Calculated properties

Calculations on atomic O adlayer on Al-terminated Ni2Al3(10-11) (slab cell with a surface area of 1.21 nm²) with rev-vdW-DF2 (remark: not checked against measurements) yield an average formation energy per adsorbed species at 0.8 per square nanometre, relative to O2 in the gas phase of -4.61 eV, an average formation energy per adsorbed species at 2.5 per square nanometre, relative to O2 in the gas phase of -4.63 eV and an average formation energy per adsorbed species at 4.1 per square nanometre, relative to O2 in the gas phase of -4.56 eV.
With rev-vdW-DF2, we obtain for an adlayer of atomic Cu on Al/Cu-terminated θ-CuAl2(101) (1.41 nm² cell) (remark: not checked against measurements; the surface itself rearranges; lies above a mixture of thinner and denser layers in rev-vdW-DF2) an E_form per adsorbate (mean, 4.3 nm⁻², μ_Cu = bulk Cu) of -0.05 eV.